Simulation summary

We ran GGA-PBEsol on K2AuCuSe2 (C2/m) (+1.5% biaxial strain in the (010) plane) and found that its calculated bandgap energy is 1.3 eV.
When Cd₄AsSe₂I (Fmm2) is calculated with HSE, the calculated bandgap energy is 1.2 eV.
When Sc₂InGaO₆ (R3) (ε_[112̄0] = +0.75%, uniaxial) is calculated with HSE, the calculated bandgap energy is 4.9 eV.
When C2H4N2NiO4 (P21/c) is calculated with r²SCAN+rVV10 (remark: not the ground state), the calculated bandgap energy is 2.5 eV.
When Zr₂Co₃Ni (R3̄m) (+1.5% (101̄0) biaxial strain, out-of-plane dimension fixed) is calculated with r²SCAN+SOC, the calculated bandgap energy is 0.0 eV.
We ran GGA-PBEsol on GaAl₃BN₅ (R3m) (lattice fixed to that of InAl₃BN₅) and found that its calculated bandgap energy is 2.3 eV.
When Cr₅PtPdNi₃ (Amm2) is calculated with r²SCAN (remark: doubtful), the calculated bandgap energy is 0.0 eV.
We ran MGGAC on Zr₂WTiTe₈ (C2/m) (-4.5% (100) biaxial strain, out-of-plane dimension fixed) and found that its calculated bandgap energy is 0.0 eV.
When Ti2RhAl3 (Cmmm) is calculated with N12, the calculated bandgap energy is 0.0 eV.
We ran HSE on scheelite-type BaWO₄ (I4₁/a) (-2% equibiaxial strain in (100)) and found that its calculated bandgap energy is 6.3 eV.
When C₇H₉NO₆S (P1̄) (at a pressure of 1.5 GPa) is calculated with r²SCAN+D4, the calculated bandgap energy is 3.3 eV.
Experiment gives BiOF (matlockite (PbFCl) type, P4/nmm) at ambient pressure a band gap of 3.6 eV. We ran GGA-PBEsol on BiOF (R3̄m) (at a pressure of 9 GPa) and found that its calculated bandgap energy is 2.7 eV.
We ran AM05 on V₂GaGe (P6₃/mmc) and found that its calculated bandgap energy is 0.0 eV.
In experiments on Li3N (P6/mmm), the band gap is 2.2 eV (300 K). We ran r²SCAN on Li₃N (Cmcm) and found that its calculated bandgap energy is 1.7 eV.
When Pd₃Ni₁₃ (P6̄m2) (at a pressure of 10 GPa) is calculated with PBEsol+DMFT, the calculated bandgap energy is 0.0 eV.
When Ti₄S₂Te₃Se₃ (Pm) (lattice fixed to that of W₄S₂Te₃Se₃) is calculated with HSE, the calculated bandgap energy is 0.0 eV.
When Sc₃InO (Pm3̄m) (ε_[111] = +0.5%, uniaxial) is calculated with HSE, the calculated bandgap energy is 0.0 eV.
We ran HSE on Ta₄RhFe₃ (P4/mmm) (applied [100]–[001] shear of +0.75%) and found that its calculated bandgap energy is 0.0 eV.
Measurements on unstrained MoB2 (hexagonal, P6/mmm) find a band gap of 0 eV (metallic, no gap). When α-MoB₂ (P6/mmm) (+1.5% equibiaxial strain in (112̄0)) is calculated with r²SCAN-L, the calculated bandgap energy is 0.0 eV.
When InAlPAs (Pmm2) (+3% axial strain along [001] at fixed cross-section) is calculated with HSE06@PBE, the calculated bandgap energy is 1.6 eV.
We ran rMS-RPBEl on C₄H₆O₂ (P2₁/c) and found that its calculated bandgap energy is 5.5 eV.
When Ag3ZrF7 (R3m) is calculated with r²SCANh, the calculated bandgap energy is 2.8 eV.
Experiment gives I (Cmce) a band gap of 1.3 eV. When orthorhombic I is calculated with sX-LDA, the calculated bandgap energy is 1.2 eV.
Measurements on SnSe2 (CdI2 type, P-3m1) find a band gap of 0.97 eV (single crystal, 300 K, indirect, forbidden transitions, optical absorption edge). We ran HSE06+D3(BJ) on SnSe₂ (R3̄m) and found that its calculated bandgap energy is 1.3 eV.
We ran HSE on Cr₄AgHgSe₈ (F4̄3m) and found that its calculated bandgap energy is 0.0 eV.
We ran HSE on BeCdSi₂As₄ (I4̄) and found that its calculated bandgap energy is 1.8 eV.
In the lab, unstrained In2S3 (β, I41/amd) shows a band gap of 2.0 eV (direct). We ran MS-B86bl on In₂S₃ (R3̄c) (ε_[112̄0] = -0.5%, uniaxial) and found that its calculated bandgap energy is 0.9 eV.
In the lab, unstrained WP (B31, Pnma) shows a band gap of 0 eV (a metal, no gap). We ran MS0 on MnP-type WP (+1.5% axial strain along [010] at fixed cross-section) and found that its calculated bandgap energy is 0.0 eV.
We ran HSE on LaScCu2O4 (P-3m1) and found that its calculated bandgap energy is 3.6 eV.
Experimentally, unstrained S (orthorhombic, Fddd) has a band gap of 2.6 eV. We ran evGW0@r²SCAN on S (Pnnm) (+3% equibiaxial strain in (001)) and found that its calculated bandgap energy is 4.0 eV.
We ran r²SCAN0 on ZrMo₂O₈ (P3̄m1) (at a pressure of 3 GPa) and found that its calculated bandgap energy is 5.5 eV.
We ran DD-RSH-CAM on AlSiSbN₄ (R3) and found that its calculated bandgap energy is 4.0 eV.